Simulation summary

When Ta2Mn3Al [#123] is calculated with LDA (VWN), the calculated band gap is 0.00 eV.
We ran vdW-DF2 on ZnBr3 [#5] (remark: doubtful: it relaxed to a cell whose proportions differ from the given one's by over 8%) and found that its transverse speed of sound in a polycrystal is 1.291 km/s and its elastic Debye temperature is 132.0 K.
When LaYO3 [#148] ((11-20)-plane biaxial strain: +0.75%) is calculated with DFT-PBEsol, the volume is 15.8 Å³ per atom.
We ran DFT-r2SCAN on GeIn2Te4 [#82] and found that its volume is 37.4 Å³ per atom.
When Ag4InGaAl2S8 [#38] is calculated with DFT-HSE06, the calculated smallest direct gap is 2.087 eV and the median energy of the optical transitions is 7.380 eV.
When ScNiZnAl [#216] is calculated with mBEEF, the calculated band gap is 0.00 eV.
When Cu5SnGe [#123] is calculated with DFT-r2SCAN, the density of states within about 0.2 eV of the Fermi level is 0.289 states/eV per atom.
We ran DFT-PBEsol on graţianite (MnBi2S4) (FM spin arrangement) (remark: doubtful: the gap is so narrow that the bands may be inverted) and found that its mean electron effective mass is 0.34 electron masses.